DFT results

## CuInSn (space group P6₃mc), on the lattice of AuInSn
r2SCAN results
density of states within about 0.2 eV of the Fermi energy: 0.454 states/eV per atom
directionally averaged bare plasma frequency: 6.681 eV
ω_p (basal plane): 6.859 eV
intraband plasma frequency ω_p (E ∥ c): 6.309 eV
direction-averaged resistivity scaling figure of merit (ρ_0λ): 11.05 10⁻¹⁶ Ω m²
ρ_0λ within the basal plane: 10.78 10⁻¹⁶ Ω m²

## In₂SbS (space group P4/mmm)
MS2 results
density of states within about 0.2 eV of the Fermi energy: 0.324 states/eV per atom

## Zr3B4 (space group Immm)
SG4 results
density of states within about 0.2 eV of the Fermi energy: 0.469 states/eV per atom

## NbNi (space group P4/mmm)
PBEsol results
density of states within about 0.2 eV of the Fermi energy: 0.896 states/eV per atom
mean magnitude of the group velocity on the Fermi surface: 4.523 10⁵ m/s

## Rh₂PdSb (space group I4/mmm)
LDA results
density of states within about 0.2 eV of the Fermi energy: 0.965 states/eV per atom
mean magnitude of the group velocity on the Fermi surface: 3.224 10⁵ m/s

## In₄GeS₃ (space group I4/mmm)
r²SCAN-L results
density of states within about 0.2 eV of the Fermi energy: 0.263 states/eV per atom

## HfZrCu (space group I4mm)
PBEsol results
density of states within about 0.2 eV of the Fermi energy: 0.552 states/eV per atom
mean magnitude of the group velocity on the Fermi surface: 3.961 10⁵ m/s
Hill shear modulus: 55.32 GPa
Young's modulus E in the Hill approximation: 144.6 GPa
elastic constant C11: 202.9 GPa
elastic constant C12: 73.29 GPa

## Ta₂AlC (space group R3m)
HSE06 results
density of states within about 0.2 eV of the Fermi energy: 0.270 states/eV per atom
mean magnitude of the group velocity on the Fermi surface: 6.885 10⁵ m/s

## CaCuO₂ (space group P4/mmm), +1.6% biaxial strain in the (110) plane, other dimensions held
PBEsol results
density of states within about 0.2 eV of the Fermi energy: 0.178 states/eV per atom
mean magnitude of the group velocity on the Fermi surface: 6.654 10⁵ m/s
directionally averaged bare plasma frequency: 4.281 eV
direction-averaged resistivity scaling figure of merit (ρ_0λ): 18.68 10⁻¹⁶ Ω m²
E_strained − E_unstrained: 5.468 meV/atom
average of the two in-plane principal stresses (tension taken as positive): 4.614 GPa

## SrPd₂Zn (space group R3̄m)
WC results
density of states within about 0.2 eV of the Fermi energy: 0.344 states/eV per atom
mean magnitude of the group velocity on the Fermi surface: 6.933 10⁵ m/s

## MoNi3 (space group P63/mmc)
r²SCAN+rVV10 results
density of states within about 0.2 eV of the Fermi energy: 0.957 states/eV per atom

## Rh₅Pb₃ (space group Cmmm)
HISS results
density of states within about 0.2 eV of the Fermi energy: 0.394 states/eV per atom

## SmGaSe₂ (space group Pm)
PBEsol+SOC results
density of states within about 0.2 eV of the Fermi energy: 2.246 states/eV per atom
highest spin moment of any atom: 5.267 Bohr magnetons
magnitude of the largest atomic orbital magnetic moment: 2.014 Bohr magnetons

## Mn₃Ru (space group Pm3̄m)
GAM results
remark: doubtful: a missing or small moment may come from starting with too little spin, or none
density of states within about 0.2 eV of the Fermi energy: 1.672 states/eV per atom

## CaAuZn₂Si (space group I4mm), -2.4% uniaxial strain along [100]
HISS results
density of states within about 0.2 eV of the Fermi energy: 0.264 states/eV per atom
E_strained − E_unstrained: 4.054 meV/atom
uniaxial stress (+ tensile, − compressive): -2.917 GPa

## LaIrAsO (space group P4/nmm)
vdW-DF-C09 results
density of states within about 0.2 eV of the Fermi energy: 0.318 states/eV per atom

## Hf₂RuN₃ (space group Immm)
r²SCAN+rVV10 results
density of states within about 0.2 eV of the Fermi energy: 0.224 states/eV per atom

## ZrAgGa5 (space group P4/mmm)
LDA results
density of states within about 0.2 eV of the Fermi energy: 0.364 states/eV per atom

## La₃SnO (space group Pm3̄m), +0.8% biaxial strain in the (001) plane
LDA results
density of states within about 0.2 eV of the Fermi energy: 0.911 states/eV per atom
E_strained − E_unstrained: 1.609 meV/atom
average of the two in-plane principal stresses (tension taken as positive): 1.193 GPa

## NbPt (space group P4/mmm)
AM05 results
density of states within about 0.2 eV of the Fermi energy: 0.592 states/eV per atom
mean magnitude of the group velocity on the Fermi surface: 6.196 10⁵ m/s
directionally averaged bare plasma frequency: 6.690 eV
ω_p (basal plane): 6.866 eV
intraband plasma frequency ω_p (E ∥ c): 6.323 eV
direction-averaged resistivity scaling figure of merit (ρ_0λ): 8.065 10⁻¹⁶ Ω m²

## NiAs-type AlAs (space group P63/mmc), +2% uniaxial strain along [0001]
SCAN results
density of states within about 0.2 eV of the Fermi energy: 0.193 states/eV per atom
mean magnitude of the group velocity on the Fermi surface: 6.589 10⁵ m/s
uniaxial stress (+ tensile, − compressive): 2.587 GPa

## HfCoNiSi₃ (space group R3m), -0.5% biaxial strain in the (0001) plane
r2SCAN results
density of states within about 0.2 eV of the Fermi energy: 0.310 states/eV per atom
E_strained − E_unstrained: 0.639 meV/atom
average of the two in-plane principal stresses (tension taken as positive): -1.417 GPa

## SrAgSi (space group I4̄m2)
PBEsol results
density of states within about 0.2 eV of the Fermi energy: 0.600 states/eV per atom
Hill shear modulus: 23.82 GPa
Young's modulus E in the Hill approximation: 62.63 GPa
elastic constant C11: 82.94 GPa
elastic constant C12: 31.47 GPa
elastic constant C13: 46.30 GPa

## Ge₃C (space group C2/m)
optB86b-vdW results
density of states within about 0.2 eV of the Fermi energy: 0.060 states/eV per atom

## LiCu₂BiS₄ (space group I4̄2m), +0.75% biaxial strain in the (001) plane
PBEsol results
density of states within about 0.2 eV of the Fermi energy: 0.455 states/eV per atom
E_strained − E_unstrained: 0.315 meV/atom
average of the two in-plane principal stresses (tension taken as positive): 0.358 GPa

## ScCu5 (space group F-43m)
LDA results
density of states within about 0.2 eV of the Fermi energy: 0.570 states/eV per atom

## Ti₆N (space group P3̄1m)
MS0 results
density of states within about 0.2 eV of the Fermi energy: 0.671 states/eV per atom

## dhcp Pd, +1.6% uniaxial strain along [11-20], other dimensions held
LDA results
density of states within about 0.2 eV of the Fermi energy: 2.267 states/eV per atom
mean magnitude of the group velocity on the Fermi surface: 2.276 10⁵ m/s

## Pb2Sc2STe4 (space group R3m)
rVV10 results
density of states within about 0.2 eV of the Fermi energy: 0.199 states/eV per atom
Hill shear modulus: 13.26 GPa
Young's modulus E in the Hill approximation: 34.72 GPa
elastic constant C11: 59.35 GPa
elastic constant C12: 22.37 GPa
elastic constant C13: 20.03 GPa

## MgLaPt₂P₂ (space group P3̄m1)
HSE06 results
density of states within about 0.2 eV of the Fermi energy: 0.187 states/eV per atom
Hill shear modulus: 32.52 GPa
Young's modulus E in the Hill approximation: 89.16 GPa
elastic constant C11: 239.9 GPa
elastic constant C12: 144.3 GPa
elastic constant C13: 58.28 GPa

## HfNi₂Si₂ (space group I4/mmm), at 20 GPa
r2SCAN results
density of states within about 0.2 eV of the Fermi energy: 0.493 states/eV per atom

## HfMoTi2Si4 (space group Pm)
HSE06 results
density of states within about 0.2 eV of the Fermi energy: 0.357 states/eV per atom